We ran ωB97M-V//ωB97X-D3(BJ) on the gas-phase dissociation AsH(CF3)⁻ → As(CF3) + H⁻ (remark: not checked against measurements) and found that its dissociation energy at 0 K is 4.11 eV.